Simulation summary

1. amorphous HfO₂ with 6.7 F atoms/nm², surface Hf atom (bonded to 6 O, and to F of the adsorbate; 3.7 Å below the adsorbate-free surface's top heavy atom) beside intact adsorbed WF6, surface coverage 0.84 nm⁻²: PBEsol ΔSCF on r2SCAN+rVV10 geometries (remark: its lab check passed, but had no case like this; one small patch, and a learned potential made the glass; the surface is metastable, as it has a lower form; a bond of the surface opens; less sure for a transition metal in a compound) Hf 4f7/2 chemical shift referenced to the substrate's own Hf 4f7/2 line 0.34 eV